crystal, case, functional, remark, quadrupole coupling C_Q of ⁷¹Ga [MHz]
InGaZnO₄ (amorphous), "Ga atom (bonded to 5 O; 3.75 Å from the defect) at an O vacancy (charge +2; the missing O was bonded to 1 In, 1 Ga and 1 Zn; nearest metals In at 1.7 Å, Zn at 2.1 Å, Zn at 3.0 Å, Ga at 3.1 Å and Ga at 3.4 Å)", HSE06 on r2SCAN geometries, such values missed their lab check; a learned potential made the glass; includes a lasting rearrangement of the glass, -25.7